tungsten semicarbide (P-31m), Cl at a vacancy trap on the C sublattice, symmetry-distinct C site of lowest energy, 6 Cl–W and 7 Cl–C contacts
functional: r2SCAN
remark: not checked against measurements; includes the vacancy's move to another kind of site
binding energy of interstitial chlorine to the vacancy excluding ZPE (positive for attraction): 0.98 eV
ZPE-corrected binding energy of interstitial chlorine to the vacancy (positive for attraction): 0.98 eV

Nb2N (P-31m), Cl trapped at a vacancy of N, the lowest of the inequivalent N sites, Cl next to 6 Nb
functional: PBEsol on rescaled r2SCAN geometries
remark: not checked against measurements; the lowest interstitial has a host atom off its site, which may take a high barrier to reach; in the undisturbed crystal it would dissolve less, bind to vacancies more strongly and perhaps move faster
binding energy of interstitial chlorine to the vacancy excluding ZPE (positive for attraction): 2.21 eV
energy released when the vacancy captures an interstitial Cl atom (positive if exothermic, with r²SCAN zero-point correction): 2.21 eV

Ti2AlN (P63/mmc), Cl at a vacancy trap on the Al sublattice, Cl at a site neighboring 3 Ti
functional: r2SCAN
remark: not checked against measurements
binding energy of interstitial chlorine to the vacancy excluding ZPE (positive for attraction): 3.72 eV
ZPE-corrected binding energy of interstitial chlorine to the vacancy (positive for attraction): 3.73 eV

titanium monocarbide (Fm-3m), Cl at a vacancy trap on the C sublattice, chlorine with 6 Ti and 12 C in its coordination shell
functional: r2SCAN+rVV10 on rescaled r2SCAN geometries
remark: not checked against measurements; the lowest interstitial has a host atom off its site, which may take a high barrier to reach
binding energy of interstitial chlorine to the vacancy excluding ZPE (positive for attraction): 4.30 eV
energy released when the vacancy captures an interstitial Cl atom (positive if exothermic, with r²SCAN zero-point correction): 4.30 eV